Simulation summary

Within r2SCAN meta-GGA, Ca substituting for Ni in L12 Ni3Sn (space group Pm-3m) (8.33% Ca) is found to have a ⟨d_NN⟩ (dopant site, 12-fold coordination) of 2.801 Å and a volume change per atom of 8.466 %.
Within r2SCAN meta-GGA, a substitutional iridium impurity at the titanium site in L12 titanium trialuminide (space group No. 221) (25% Ir) is found to have a ⟨d_NN⟩ (dopant site, 12-fold coordination) of 2.890 Å and a volume change per atom of 1.863 %.